Crystal; Case; Functional; Remark; Ground-state q_Bader(Hf) [e]; net Bader charge of the core-ionized hafnium atom, core-hole charge included [e]
amorphous HfO₂ with 6.7 OH groups/nm²; "surface Hf atom (bonded to 6 O, and to O of the adsorbate; 3.3 Å below the adsorbate-free surface's top heavy atom) beside intact adsorbed EtOH, θ = 0.84 nm⁻²"; r²SCAN on r²SCAN+rVV10 geometries; one small patch, and a learned potential made the glass; 2.63; 2.78